{"compound": "B3PN2", "space_group": "Cmcm, No. 63", "method": "r2SCAN+rVV10", "remark": "doubtful: the cells may differ in a second way, such as a distortion that only some of them made, so their differences needn't come from the stated change", "CBM effective mass [m₀]": 0.60}